Computed values

Within r2SCAN, Mg2Rh2Zn3 [C2/m, no. 12] is found to have a reflectance (450 nm) of 41 %, a reflectance (550 nm) of 56 %, a reflectance (633 nm) of 58 % and a reflectance (650 nm) of 58 %.
Within r2SCAN, Ta5W [C2/m, no. 12] is found to have a reflectance (450 nm) of 46 %, a reflectance (550 nm) of 43 %, a reflectance (633 nm) of 47 % and a reflectance (650 nm) of 49 %.
Within r2SCAN, Ta2VCr3 [R-3m, no. 166] is found to have a reflectance (450 nm) of 65 %, a reflectance (550 nm) of 64 %, a reflectance (633 nm) of 64 % and a reflectance (650 nm) of 64 %.
Sr2MgPt4Zn3 [P-4m2] was studied in r2SCAN, where its reflectance (450 nm) equals 51 %, its reflectance (550 nm) equals 61 %, its reflectance (633 nm) equals 62 % and its reflectance (650 nm) equals 61 %.
Au2Al2Sn [P63/mmc] was studied in r2SCAN, where its reflectance (450 nm) equals 72 %, its reflectance (550 nm) equals 64 %, its reflectance (633 nm) equals 65 % and its reflectance (650 nm) equals 65 %.
Ca2Pt3InAl4 [P-4m2, no. 115] was studied in r2SCAN, where its reflectance (450 nm) equals 58 %, its reflectance (550 nm) equals 67 %, its reflectance (633 nm) equals 69 % and its reflectance (650 nm) equals 69 %.
Within r2SCAN, TiNiRuRh [Pmmm, no. 47] is found to have a reflectance (450 nm) of 66 %, a reflectance (550 nm) of 67 %, a reflectance (633 nm) of 64 % and a reflectance (650 nm) of 64 %.
Y5Sb4Te [I4/mmm, no. 139] was studied in r2SCAN+rVV10, where its reflectance (450 nm) equals 37 %, its reflectance (550 nm) equals 38 %, its reflectance (633 nm) equals 38 % and its reflectance (650 nm) equals 38 %.